Crystal & Case & Method & Remark & Result \\
\hline
HfO$_{2}$/SiO$_{2}$ on (001) Si$_{0.75}$Ge$_{0.25}$ coherently strained to silicon & interstitial H (charge 0; spin moment 1 μB; 1.4 Å into the amorphous SiO2 from the Si0.75Ge0.25/SiO2 interface at the channel's lower face; nearest its centre are H at 0.0 Å, Si at 1.5 Å and H at 2.4 Å) in a stack & PBEsol on HSE06 geometries & atoms' shifts narrowly missed their lab check; one small model of the interface; the alloy is an ordered stand-in & defect-induced O 1s XPS binding energy shift in the initial-state approximation, averaged over 2 atoms located 3.6 Å from the center of the defect 0.01 eV; defect-induced initial-state Si 2p CLS of a single atom at 3.6 Å from the centre of the defect 0.01 eV; defect-induced O 1s XPS binding energy shift in the initial-state approximation, averaged over 2 atoms located 3.8 Å from the center of the defect 0.01 eV; defect-induced Si 2p XPS binding energy shift in the initial-state approximation, averaged over 2 atoms located 3.9 Å from the center of the defect 0.01 eV \\
amorphous HfO2 on amorphous SiO2 & interstitial H (charge +1; 5.8 Å into the amorphous HfO2 from the interface; nearest its centre are H at 0.0 Å, O at 1.0 Å and O at 1.7 Å) in a stack & PBEsol on HSE06 geometries & atoms' shifts narrowly missed their lab check; one small model of the interface & defect-induced O 1s BE shift without final-state effects (one atom 3.4 Å from the defect center, lower signed value of the 2 site types there) -0.03 eV; initial-state O 1s BE shift due to the defect for the atom with the higher of 2 distinct values 3.4 Å from its center 0.16 eV; defect-induced initial-state Hf 4f CLS of a single atom at 3.5 Å from the centre of the defect 0.13 eV; defect-induced initial-state O 1s CLS of a single atom at 3.5 Å from the centre of the defect 0.13 eV \\